Crystal & System & Functional & Largest spin moment on one atom [μB] \\
\hline
NiClBr & sheet, two layers, turned 180°, Cl over Ni & PBEsol+U & 1.631 \\